{"formula": "Sr_i in amorphous Al2O3", "case": "charge: +2, configurational average over supercells", "xc": "r²SCAN", "remark": "a learned potential made the glass", "Bader charge of Sr (at the transition state of migration) [e]": 1.57, "net spin moment (at the transition state of migration) [μB]": 0, "distance from Sr to its nearest atom (at the transition state of migration) [Å]": 2.22, "strain energy of the glass (at the transition state of migration) [eV]": 4.67}
{"formula": "tetragonal strontium titanate", "sg": "I4/mcm", "case": "F_O, charge +1, on the O site with 2 Ti at 1.96 Å and 4 Sr at 2.67 to 2.85 Å, atom: Sr with 11 O at 2.66 to 2.86 Å and 1 F at 2.67 Å, 2.7 Å from the defect", "xc": "r²SCAN", "Bader charge of Sr (ground state) [e]": 1.64, "change in the Bader charge of Sr (from the perfect crystal) [e]": 0.01}
{"formula": "single Sr atom on free-standing graphene with a C monovacancy", "case": "in its adsorbed configuration", "xc": "r2SCAN+rVV10", "Bader charge of Sr [e]": 1.47, "Hirshfeld moment of Sr [μB]": 0.00, "net spin moment [μB]": 0, "shortest Sr-C distance [Å]": 2.44}
{"formula": "an extra Sr atom in amorphous Si3N4", "case": "charge 0, mean over cells' lowest sites", "xc": "r²SCAN", "remark": "a learned potential made the glass; the guest binds to a flaw of the glass in some cells", "Bader charge of Sr [e]": 1.58, "net spin moment [μB]": 0}
{"formula": "interstitial Sr in organosilicate glass (SiCOH) with CH2 making up a quarter of the inter-silicon bridges", "case": "charge state +2, averaged over the lowest-energy site in each cell", "xc": "r²SCAN", "remark": "the glass is a bond-switching model", "Bader charge of Sr [e]": 1.72, "net spin moment [μB]": 0}